Simulation summary

HSE06 + SOC predicts that the AlPSb (Sb fraction 0.75)/Hg0.4375Zn0.125Mg0.4375S0.75Te0.25 heterojunction on a (110) InP substrate (remark: this method failed a lab check: barrier for electrons) has a band offset CBM(second layer) − CBM(first layer) of -0.741 eV. HSE06 + SOC gives the gallium arsenide/Al0.125Ga0.875As0.875P0.125 heterojunction on a (001) GaAs substrate a band offset CBM(second layer) − CBM(first layer) of 0.127 eV, a band offset VBM(first layer) − VBM(second layer) of 0.108 eV, a computed Eg(first layer) of 1.30 eV and a computed Eg(second layer) of 1.54 eV. a dielectric-dependent hybrid + SOC predicts that K0.5Ag0.5NbO3/AgTa0.5Nb0.5O3 on K0.5Ag0.5NbO3(001) (remark: this method failed a lab check: barrier for electrons) has a band offset CBM(second layer) − CBM(first layer) of 0.300 eV. HSE06 + SOC predicts that the Si0.25Ge0.6875Sn0.0625/germanium heterojunction on a (110) Ge substrate has a band offset CBM(second layer) − CBM(first layer) of -0.0278 eV, a band offset VBM(first layer) − VBM(second layer) of -0.0898 eV, a computed Eg(first layer) of 0.834 eV and a computed Eg(second layer) of 0.716 eV. HSE06 + SOC predicts that Zn0.375Cd0.625Se/Cd0.1875Mg0.8125S0.4375Se0.5625 on InP(001) has a band offset CBM(second layer) − CBM(first layer) of 0.800 eV, a band offset VBM(first layer) − VBM(second layer) of 0.834 eV, a computed Eg(first layer) of 1.62 eV and a computed Eg(second layer) of 3.25 eV. HSE06 + SOC predicts that the Al0.75Ga0.25As0.5625P0.4375/In0.25Al0.75As0.3125P0.6875 heterojunction on a (001) In0.25Al0.75P substrate has a band offset CBM(second layer) − CBM(first layer) of -0.0773 eV, a band offset VBM(first layer) − VBM(second layer) of 0.0428 eV, a computed Eg(first layer) of 2.03 eV and a computed Eg(second layer) of 2.00 eV. a dielectric-dependent hybrid + SOC predicts that the silver niobate/sodium niobate heterojunction on a (001) KSbO3 substrate (remark: this method failed a lab check: barrier for electrons) has a band offset CBM(second layer) − CBM(first layer) of 0.290 eV. HSE06 + SOC gives the InGaAs (In fraction 0.375)/gallium arsenide heterojunction on a (001) In0.375Ga0.625As substrate a band offset CBM(second layer) − CBM(first layer) of 0.237 eV, a band offset VBM(first layer) − VBM(second layer) of -0.0995 eV, a computed Eg(first layer) of 0.743 eV and a computed Eg(second layer) of 0.880 eV. HSE06 + SOC predicts that the ZnCdSe (Zn fraction 0.875)/Hg0.125Zn0.625Mg0.25Se heterojunction on a (001) Zn0.875Cd0.125Se substrate has a band offset CBM(second layer) − CBM(first layer) of -0.178 eV, a band offset VBM(first layer) − VBM(second layer) of 0.0687 eV, a computed Eg(first layer) of 2.14 eV and a computed Eg(second layer) of 2.03 eV. HSE06 + SOC gives the InGaP (In fraction 0.6875)/In0.5625Al0.4375As0.5P0.5 heterojunction on a (110) InP substrate a band offset CBM(second layer) − CBM(first layer) of 0.330 eV, a band offset VBM(first layer) − VBM(second layer) of 0.0331 eV, a computed Eg(first layer) of 1.23 eV and a computed Eg(second layer) of 1.59 eV. HSE06 + SOC gives MgSe/MgSe0.75Te0.25 on InP(001) a band offset CBM(second layer) − CBM(first layer) of 0.0641 eV, a band offset VBM(first layer) − VBM(second layer) of -0.752 eV, a computed Eg(first layer) of 3.52 eV and a computed Eg(second layer) of 2.84 eV. HSE06 + SOC predicts that the InGaAs (In fraction 0.25)/In0.375Al0.4375Ga0.1875As heterojunction on a (001) In0.25Al0.75As substrate has a band offset CBM(second layer) − CBM(first layer) of 0.356 eV, a band offset VBM(first layer) − VBM(second layer) of 0.209 eV, a computed Eg(first layer) of 0.860 eV and a computed Eg(second layer) of 1.43 eV. HSE06 + SOC predicts that the ZnCdSe (Zn fraction 0.1875)/Cd0.5625Mg0.4375S0.75Se0.25 heterojunction on a (001) InP substrate has a band offset CBM(second layer) − CBM(first layer) of 0.476 eV, a band offset VBM(first layer) − VBM(second layer) of 0.755 eV, a computed Eg(first layer) of 1.46 eV and a computed Eg(second layer) of 2.69 eV. a dielectric-dependent hybrid + SOC gives the β-(In0.25Ga0.75)2O3/β-Al0.25In0.25Ga1.5O3 heterojunction on a (−201) β-Al0.25In0.25Ga1.5O3 substrate a band offset CBM(second layer) − CBM(first layer) of 0.240 eV, a computed Eg(first layer) of 4.55 eV and a computed Eg(second layer) of 4.95 eV. HSE06 + SOC predicts that the InGaSb (In fraction 0.5)/InAlSb (In fraction 0.375) heterojunction on a (001) In0.25Al0.75Sb substrate has a band offset CBM(second layer) − CBM(first layer) of 0.686 eV, a band offset VBM(first layer) − VBM(second layer) of 0.292 eV, a computed Eg(first layer) of 0.271 eV and a computed Eg(second layer) of 1.25 eV. HSE06 + SOC gives the HgZnSe (Hg fraction 0.625)/CdSSe (Se fraction 0.4375) heterojunction on a (001) GaSb substrate a band offset CBM(second layer) − CBM(first layer) of 0.668 eV, a band offset VBM(first layer) − VBM(second layer) of 0.547 eV, a computed Eg(first layer) of 0.419 eV and a computed Eg(second layer) of 1.63 eV. HSE06 + SOC gives GaAs/In0.3125Ga0.6875P on Al0.75Ga0.25As(001) a band offset CBM(second layer) − CBM(first layer) of 0.268 eV, a band offset VBM(first layer) − VBM(second layer) of 0.385 eV, a computed Eg(first layer) of 1.28 eV and a computed Eg(second layer) of 1.93 eV. HSE06 + SOC gives the aluminum antimonide/AlAsSb (Sb fraction 0.6875) heterojunction on a (001) AlSb substrate a band offset CBM(second layer) − CBM(first layer) of -0.291 eV, a band offset VBM(first layer) − VBM(second layer) of 0.0309 eV, a computed Eg(first layer) of 1.54 eV and a computed Eg(second layer) of 1.28 eV. HSE06 + SOC gives the InPSb (Sb fraction 0.375)/indium antimonide heterojunction on a (001) InAs0.5Sb0.5 substrate a band offset CBM(second layer) − CBM(first layer) of 0.282 eV, a band offset VBM(first layer) − VBM(second layer) of -0.447 eV, a computed Eg(first layer) of 0.283 eV and a computed Eg(second layer) of 0.117 eV. HSE06 + SOC predicts that the In0.3125Al0.5Ga0.1875As0.1875P0.8125/gallium arsenide heterojunction on a (001) GaAs substrate has a band offset CBM(second layer) − CBM(first layer) of -0.135 eV, a band offset VBM(first layer) − VBM(second layer) of -0.635 eV, a computed Eg(first layer) of 2.07 eV and a computed Eg(second layer) of 1.30 eV. HSE06 + SOC predicts that the AlAsP (P fraction 0.5625)/aluminum phosphide heterojunction on a (001) AlP substrate has a band offset CBM(second layer) − CBM(first layer) of -0.0343 eV, a band offset VBM(first layer) − VBM(second layer) of 0.365 eV, a computed Eg(first layer) of 1.92 eV and a computed Eg(second layer) of 2.25 eV. HSE06 + SOC predicts that AlP0.25Sb0.75/AlAs0.5Sb0.5 on InP(001) has a band offset CBM(second layer) − CBM(first layer) of 0.0710 eV, a band offset VBM(first layer) − VBM(second layer) of 0.218 eV, a computed Eg(first layer) of 1.28 eV and a computed Eg(second layer) of 1.57 eV. HSE06 + SOC predicts that Al0.9375Ga0.0625As0.375P0.625/AlAs0.25P0.75 on GaP(001) has a band offset CBM(second layer) − CBM(first layer) of -0.0683 eV, a band offset VBM(first layer) − VBM(second layer) of 0.135 eV, a computed Eg(first layer) of 1.91 eV and a computed Eg(second layer) of 1.98 eV. HSE06 + SOC predicts that the InAlAs (In fraction 0.25)/InAlAs (In fraction 0.125) heterojunction on a (001) In0.25Al0.75As substrate has a band offset CBM(second layer) − CBM(first layer) of -0.0990 eV, a band offset VBM(first layer) − VBM(second layer) of 0.0378 eV, a computed Eg(first layer) of 1.93 eV and a computed Eg(second layer) of 1.87 eV.